Calculated properties

1. CrFI2 in Immm: HSE06 largest spin moment on one atom 3.073 μB
2. Rb4TiVF10 in C2/m: r²SCAN largest spin moment on one atom 2.178 μB
3. Mn3IrRhS8 in Cm, pressure: 4 GPa: HSE06 largest spin moment on one atom 4.482 μB
4. CuMnGaS3 in P1, moments aligned in the same direction: WC largest spin moment on one atom 4.287 μB
5. LiFeO2 in I41/amd, spins up-down-up-down: PBEsol (remark: doubtful) largest spin moment on one atom 2.589 μB, energy relative to the parallel start 111.3 meV per Fe atom; vs expt.: LiFeO2 (tetragonal, I41/amd): ordered moment 4.5 μB (for Fe, 77 K)
6. Na2IrF6 in P-31m, pressure: 2.5 GPa: HISS largest spin moment on one atom 0.653 μB
7. TaFeTe2 in P3m1, moments aligned ↑↑↓: r²SCAN+D3(BJ) largest spin moment on one atom 1.568 μB
8. SrRuTeO6 in P312: LDA largest spin moment on one atom 1.399 μB
9. CrGa in Fd-3m, at the lattice parameters of CrAl: LDA largest spin moment on one atom 1.582 μB
10. BaReF6 in R-3: HSE06 largest spin moment on one atom 2.698 μB
11. C8H12Cl4N4O2V2 in P-1: r²SCAN+D3(BJ) largest spin moment on one atom 0.734 μB
12. La3MnAlS7 in P63, ferromagnetic: PBEsol largest spin moment on one atom 4.067 μB